First-principles data

Task: estimate the r²SCAN, with a whole hole result for Sc₂IrO₆ (space group P321) (element: O, hole: whole).
Answer: O K-edge energy at the first inflection point (full core hole) 528.3 eV, O K-edge first-peak energy with a full core hole 528.7 eV, X-ray absorption cross section at the first maximum of the oxygen K edge in the full-core-hole approximation 0.289 Mb and energy of the strongest O K-edge peak (full core hole) 532.4 eV